First-principles data

r²SCAN molecular dynamics gives one impact of a neutral 25 eV Ar atom on α-quartz SiO₂(0001) with a geminal silanol coverage of 9.7 nm⁻² after HF addition at 2.8 nm⁻² (incidence along the normal, b = 1.57 Å to H at height 1.6 Å above the top and b = 1.78 Å to O at height 1.6 Å above the top, aimed 0.1 Å from the highest Si atom, slab at 0 K, depths referenced to the host's highest atom, positive below, negative above) (remark: the total energy wasn't well conserved; one trajectory, not a mean) an instantaneous slab kinetic energy (t = 392.4 fs) of 5.11 eV and an instantaneous slab kinetic energy (t = 554.4 fs) of 3.77 eV. r²SCAN molecular dynamics predicts that one impact of a neutral 35 eV Ar atom on bare TiN(100) (incident along the normal, aimed at a point 0.1 Å from the highest Ti atom, on a line that passes 0.10 Å from Ti 0.2 Å below the top and 0.10 Å from N 2.2 Å below the top, slab at 0 K, depths below the host's highest atom, negative above it) (remark: one trajectory, not a mean) has an instantaneous slab kinetic energy (t = 1 fs) of 0.00 eV, an instantaneous slab kinetic energy (t = 6 fs) of 0.00 eV, an instantaneous slab kinetic energy (t = 11 fs) of 0.00 eV, an instantaneous slab kinetic energy (t = 16 fs) of 0.00 eV, an instantaneous slab kinetic energy (t = 21.2 fs) of 0.36 eV and an instantaneous slab kinetic energy (t = 25.1 fs) of 6.19 eV. r²SCAN molecular dynamics predicts that one impact of a neutral 25 eV F atom on bare monoclinic HfO2(-111) (incident along the normal, on a line that passes 0.80 Å from O 1.2 Å below the top and 1.59 Å from Hf 1.2 Å below the top, slab at 0 K, depths below the host's highest atom, negative above it) (remark: one trajectory, not a mean) has an instantaneous slab kinetic energy (t = 22.1 fs) of 7.68 eV, an instantaneous slab kinetic energy (t = 29.5 fs) of 11.71 eV, an instantaneous slab kinetic energy (t = 52 fs) of 15.14 eV, an instantaneous slab kinetic energy (t = 120.3 fs) of 11.65 eV, an instantaneous slab kinetic energy (t = 194.5 fs) of 10.39 eV and an instantaneous slab kinetic energy (t = 276.8 fs) of 8.69 eV. r²SCAN molecular dynamics predicts that one impact of a neutral 25 eV Ne atom on initially clean buckled-dimer Si(100)-p(2×2) with 13.5 F atoms added per nm² (incidence along the surface normal, impact parameter 0.72 Å with respect to F at height 1.0 Å and 1.81 Å with respect to Si at depth 0.2 Å, surface temperature 0 K, depth counted downward from the top host atom) (remark: one trajectory, not a mean) has an instantaneous slab kinetic energy (t = 188.3 fs) of 9.72 eV and an instantaneous slab kinetic energy (t = 482.3 fs) of 7.53 eV. r²SCAN molecular dynamics gives one impact of a neutral 25 eV Ar atom on bare Cu(111) (incident along the normal, aimed at a point 0.1 Å from the highest Cu atom, on a line that passes 0.10 Å from Cu at the top and 1.36 Å from Cu 2.1 Å below the top, slab at 0 K, depths below the host's highest atom, negative above it) (remark: one trajectory, not a mean) an instantaneous slab kinetic energy (t = 513.7 fs) of 3.49 eV. r²SCAN molecular dynamics gives one impact of a neutral 25 eV N atom on reconstructed β-Si₃N₄(0001) surface, free of adsorbates (along the surface normal, targeted 0.1 Å off the highest Si atom, path 0.10 Å from Si (0.6 Å below the top) and 1.66 Å from N (at the top), 0 K slab, depth zero at the host's highest atom, positive downward) (remark: one trajectory, not a mean) an instantaneous slab kinetic energy (t = 0.5 fs) of 0.00 eV, an instantaneous slab kinetic energy (t = 3.9 fs) of 0.00 eV, an instantaneous slab kinetic energy (t = 7.3 fs) of 0.00 eV, an instantaneous slab kinetic energy (t = 10.7 fs) of 0.04 eV, an instantaneous slab kinetic energy (t = 14.2 fs) of 3.84 eV and an instantaneous slab kinetic energy (t = 17.6 fs) of 17.09 eV. r²SCAN molecular dynamics gives one impact of a neutral 5 eV Cl atom on pristine amorphous InGaZnO₄ surface (incident normal to the surface, aimed at a point 0.1 Å from the highest In atom, on a line 1.69 Å from O at the top and 0.10 Å from In 1.2 Å under the top, slab at 0 K, depths below the host's highest atom, with negative values above it) (remark: one trajectory, not a mean; a learned potential made the glass) an instantaneous slab kinetic energy (t = 1.3 fs) of 0.00 eV, an instantaneous slab kinetic energy (t = 13.1 fs) of 0.01 eV, an instantaneous slab kinetic energy (t = 24.6 fs) of 0.02 eV, an instantaneous slab kinetic energy (t = 36.4 fs) of 0.21 eV, an instantaneous slab kinetic energy (t = 47.5 fs) of 1.37 eV and an instantaneous slab kinetic energy (t = 64.3 fs) of 2.84 eV. r²SCAN molecular dynamics predicts that one impact of a neutral 25 eV H atom on a-Al₂O₃ with F (reconstructed) (normal incidence, aim point 0.1 Å from the highest-lying Al, line–atom distances 0.84 Å (F, 1.3 Å above top) and 0.10 Å (Al, at top), 0 K slab, depth = distance below the highest host atom, negative when above) (remark: one trajectory, not a mean; a learned potential made the glass) has an instantaneous slab kinetic energy (t = 56 fs) of 1.10 eV.